At the SG4 level, B$_{2}$AsN (space group P$\bar{4}$m2) shows a lowest optical phonon at the zone centre (negative if imaginary) of 296.8 cm⁻¹.
At the HISS level, MgCdSn2Sb4 (space group I-4) shows a mean electron effective mass of 0.06 electron masses.
At the LDA level, Na$_{2}$MgPbSe$_{4}$ (space group I$\bar{4}$) (under 1 GPa) (remark: doubtful: it relaxed to a cell whose proportions differ from the given one's by over 8%) shows a volume of 26.5 Å³ per atom.
At the PBEsol level, Mg$_{2}$MnRuAl$_{2}$ (space group Cmmm) shows a net magnetic moment of 0.45 μB per atom.
According to PBEsol+D3(BJ), Cs$_{2}$PdH$_{6}$ (space group Fm$\bar{3}$m) (under 3 GPa) has a static dielectric constant of 5.3.
At the HISS level, La$_{2}$Fe$_{2}$Al$_{2}$C (space group C2/m) shows a volume of 19.0 Å³ per atom.
At the r2SCAN level, TaPtAl$_{2}$ (space group Cmmm) shows a theoretical band gap of 0.00 eV.
According to PET-OMat-S (machine-learned potential), BaAu$_{2}$BAs (space group I4mm) has an elastic constant C44 of 7.48 GPa, a Poisson's ratio (Hill average) of 0.386, a longitudinal speed of sound in a polycrystal of 2.901 km/s, a transverse speed of sound in a polycrystal of 1.252 km/s and an elastic Debye temperature of 145.7 K.